Pt3Au2 in P-3m1 by LDA -> heat of formation 0.05 eV per atom
Zr2TaRu6Sn3 in Cmmm by PET-OMAD-S (machine-learned potential) -> volume per atom 16.3 Å³/atom
AgCd2AlTe4 in I-42m, under 3 GPa by GGA-PBEsol (remark: without LO-TO splitting) -> highest Γ-point phonon frequency 321 cm^-1
HfAsSb in P4/nmm by TM -> heat of formation -0.51 eV per atom
Mo3Co2Ni in P-6m2, fixed Mo3Ru2Ni cell by OFR2 (remark: doubtful) -> magnetic moment per atom 0.23 μ_B/atom
Hf2ZrSe6 in R-3 by r²SCAN+D3(BJ)+SOC (remark: doubtful: it includes the strain energy of another functional's geometry) -> heat of formation -1.56 eV per atom
NiAu2Zn in I-4m2 by r²SCAN -> lattice parameter a 3.869 Å, c-axis lattice parameter 7.878 Å, ρ_calc 14.59 g/cc, average nearest-neighbor distance ⟨dNN⟩ 2.736 Å
KNaAu2S2 in Amm2 by GGA-PBEsol -> electron effective mass m* 0.43 m_e
ordered Ga0.25Al0.75Sb in Pm by HSE06@PBE -> calculated min. direct gap 1.125 eV
Li5CuO4 in C2/m by r²SCAN -> minimum optical phonon frequency ω_min at the Γ point (imaginary modes negative) 253.2 cm^-1
YTlGeI6 in P312 by LDA (remark: without LO-TO splitting) -> highest Γ-point phonon frequency 177 cm^-1
Ba5SnS6 in C2/m by LDA (remark: doubtful) -> electron effective mass m* 0.46 m_e
Ir2In3 in P-3m1 by HSE06 -> bulk modulus K 151 GPa
YPtGe3 in I4mm by GGA-PBEsol -> density of states within about 0.2 eV of the Fermi energy 0.298 states/eV per atom, Drude plasma energy ħω_p averaged over directions 4.597 eV, intraband plasma energy for polarisation parallel to the basal plane 5.269 eV, free-carrier plasma energy in the c direction 2.804 eV, ⟨ρλ⟩ (orientational average) 19.15 10⁻¹⁶ Ω m², resistivity–mean free path product in the basal plane 15.13 10⁻¹⁶ Ω m²
Mg2Zr2Au2AgZn in P-4m2 by r²SCAN+SOC -> volume per atom 18.3 Å³/atom
MgZrIrMn in F-43m by PET-OMat-S (machine-learned potential) (remark: without LO-TO splitting) -> highest Γ-point phonon frequency 287 cm^-1